DFT results

* Al₄Co₃ (C2/m): MEAM (force field) (remark: doubtful: it relaxed to a cell whose proportions differ from the given one's by over 8%) volume per atom 13.9 Å^3/atom